Task: estimate the r2SCAN+rVV10 result for WOI3 (P42/mnm).
Answer: lattice constant a 12.52 Å and lattice constant c 3.782 Å

Q: What does PBEsol give for a (100)-cut slab of VRhAs (about 12 Å thick) (remark: doubtful)?
A: The density of states within about 0.2 eV of the Fermi level is 0.681 states/eV per atom, the spin polarisation near the Fermi level is 19.57 % and the largest spin moment on one atom is 0.934 μB.

Q: What does r2SCAN give for ordered In0.25Al0.75As (No. 1) (remark: doubtful)?
A: The mean electron effective mass is 0.32 electron masses.

Q: What does LDA give for the point defect S_{Se}× (site 5 of 5) in ordered Ga0.875Al0.125Se0.625S0.375 (No. 156) (48-atom cell, from the pure elements) (remark: doubtful: it includes the strain energy of another functional's geometry)?
A: The formation energy is -0.3 eV.

Q: What does r2SCAN give for the point defect Si_{As} in CsMg4P2As (No. 123) (1 in 4)?
A: The computed widest gap near the Fermi level is 1.400 eV and the computed gap between filled and empty levels is 0.000 eV.

Q: What does r2SCAN give for BaTaRhO6 (No. 149)?
A: The largest spin moment on one atom is 1.002 μB.

Q: What does HSEsol give for a two-dimensional crystal of ordered ZrS1.5Se0.5 (No. 31) (2 layers)?
A: The computed band gap is 1.5 eV.

Task: estimate the PBEsol result for a (110)-cut slab of BeSnSb2 (about 11 Å thick (on the ordered crystal's own axes), with P for the outermost Sb).
Answer: electron affinity 4.8 eV